Simulation summary

| crystal | space group | functional | density of states within about 0.4 eV of the Fermi level [states/eV per atom] | spin polarisation near the Fermi level [%] | largest spin moment on one atom [μB] |
|---|---|---|---|---|---|
| VSnS<sub>2</sub>Se<sub>2</sub> | Pm | LAK | 0.300 | 71.56 | 1.302 |